Simulation summary

Q: What does MACE-MPA-0 (machine-learned potential) give for Li2BiPO6 (R3)?
A: The lowest Γ-point phonon frequency excluding acoustic modes (imaginary reported as negative) is 107.8 cm-1.

Task: estimate the PBE result for trigonal CdHgSeTe (P3m1).
Answer: lowest Γ-point phonon frequency excluding acoustic modes (imaginary reported as negative) 22.59 cm-1